Simulation summary

| Formula | Space group | Theory | Remark | Result |
|---|---|---|---|---|
| Ba$_2$H$_2$BrCl$_3$ | Pm | r2SCAN | doubtful | directionally averaged hole effective mass (harmonic mean) 1.590 m0 |
| PbZr$_3$O$_8$ | P$\bar{4}$3m | r2SCAN | - | directionally averaged hole effective mass (harmonic mean) 1.470 m0 |
| MgBaSrPAs | Cmc2$_1$ | r2SCAN | - | directionally averaged hole effective mass (harmonic mean) 0.517 m0; maximum zone-centre vibrational frequency of the computational cell 289.7 cm^-1 |
| ZrSc$_2$CaO$_6$ | R3 | SG4 | - | directionally averaged hole effective mass (harmonic mean) 2.288 m0 |
| TlGaSSe | R3m | r2SCAN+D4 | - | directionally averaged hole effective mass (harmonic mean) 0.276 m0 |
| VCu$_2$LiS$_3$Se | Cm | r2SCAN | doubtful | directionally averaged hole effective mass (harmonic mean) 0.812 m0 |
| Nb$_2$Pb$_3$O$_8$ | R$\bar{3}$m | r2SCAN | - | directionally averaged hole effective mass (harmonic mean) 0.929 m0 |
| Rb2InBiI6 | R3 | LDA | - | directionally averaged hole effective mass (harmonic mean) 0.110 m0 |
| In$_3$P$_2$Sb | Cm | HSE06 | doubtful: the gap is so narrow that the bands may be inverted | directionally averaged hole effective mass (harmonic mean) 0.094 m0 |
| Bi$_3$SbO$_8$ | P$\bar{1}$ | PBEsol | doubtful | directionally averaged hole effective mass (harmonic mean) 2.654 m0 |
| InBaGeH | P3m1 | PBEsol | - | directionally averaged hole effective mass (harmonic mean) 1.037 m0; G$_{Hill}$ 33.00 GPa; modulus of elasticity (Hill average) 79.18 GPa; elastic tensor component C$_{11}$ 112.1 GPa; elastic tensor component C$_{12}$ 28.92 GPa |
| CdTlFBr$_2$ | P2$_1$/m | rVV10 | doubtful | directionally averaged hole effective mass (harmonic mean) 1.140 m0 |
| ZrHf$_2$Ba$_3$O$_9$ | Cmmm | AK13 | doubtful | directionally averaged hole effective mass (harmonic mean) 1.491 m0 |
| Ge$_6$SiO$_8$ | F$\bar{4}$3m | r2SCAN | - | directionally averaged hole effective mass (harmonic mean) 3.426 m0 |
| Al$_2$MgSe$_4$ | I$\bar{4}$2m | r2SCAN | - | directionally averaged hole effective mass (harmonic mean) 1.047 m0 |
| LuMoN3 | Ama2 | r2SCAN+rVV10 | - | directionally averaged hole effective mass (harmonic mean) 0.786 m0 |
| SrH$_2$CaO$_2$BrCl | Cm | r2SCAN | doubtful | directionally averaged hole effective mass (harmonic mean) 1.514 m0 |
| Hg$_2$Zn$_3$CdS$_5$Se | Cm | r2SCAN | - | directionally averaged hole effective mass (harmonic mean) 0.301 m0 |
| CdLuNO | Pmma | r2SCAN-L | - | directionally averaged hole effective mass (harmonic mean) 0.740 m0 |
| Be$_4$CsAs$_3$ | P4/mmm | PBEsol | - | directionally averaged hole effective mass (harmonic mean) 0.245 m0; G$_{Hill}$ 36.49 GPa; modulus of elasticity (Hill average) 87.88 GPa; elastic tensor component C$_{11}$ 132.8 GPa; elastic tensor component C$_{12}$ 7.41 GPa |
| Zn$_3$Mg$_2$O$_5$ | R3m | rVV10 | - | directionally averaged hole effective mass (harmonic mean) 0.793 m0 |
| Sc$_2$MgO$_4$ | Cmcm | LDA | - | directionally averaged hole effective mass (harmonic mean) 1.035 m0 |
| InGaAs2O8 | P-1 | optB86b-vdW | - | directionally averaged hole effective mass (harmonic mean) 1.492 m0 |
| SrBaTeBr$_2$ | P2/m | PBEsol+D3 | - | directionally averaged hole effective mass (harmonic mean) 0.670 m0; maximum zone-centre vibrational frequency of the computational cell 155.1 cm^-1 |
| SnGe$_2$STe$_2$ | P3m1 | r2SCAN-L | - | directionally averaged hole effective mass (harmonic mean) 0.351 m0 |
| TlMgRbF$_4$ | I4mm | PBEsol | - | directionally averaged hole effective mass (harmonic mean) 1.141 m0; G$_{Hill}$ 16.62 GPa; modulus of elasticity (Hill average) 44.04 GPa; elastic tensor component C$_{11}$ 85.59 GPa; elastic tensor component C$_{12}$ 32.26 GPa |
| Al$_5$As$_2$Sb$_3$ | R3m | r2SCAN | - | directionally averaged hole effective mass (harmonic mean) 0.235 m0 |
| B$_3$N$_2$P | I$\bar{4}$m2 | SCAN | doubtful | directionally averaged hole effective mass (harmonic mean) 0.289 m0 |
| BaSrF$_4$ | R$\bar{3}$m | PBEsol | doubtful | directionally averaged hole effective mass (harmonic mean) 4.985 m0 |
| RbLi2P | R-3m | r2SCAN | - | directionally averaged hole effective mass (harmonic mean) 0.489 m0 |
| AlInCuLiTe$_4$ | I$\bar{4}$ | r2SCAN | - | directionally averaged hole effective mass (harmonic mean) 0.469 m0; maximum zone-centre vibrational frequency of the computational cell 356.4 cm^-1; energy of mixing ΔE$_{mix}$ (reference states: Cu$_2$InAlTe$_4$ and Li$_2$InAlTe$_4$, both in space group I$\bar{4}$) 10.62 meV per atom |
| ZrSrP$_2$O$_8$ | P$\bar{3}$m1 | PBEsol | - | directionally averaged hole effective mass (harmonic mean) 2.198 m0; G$_{Hill}$ 43.19 GPa; modulus of elasticity (Hill average) 108.7 GPa; elastic tensor component C$_{11}$ 172.6 GPa; elastic tensor component C$_{12}$ 81.37 GPa |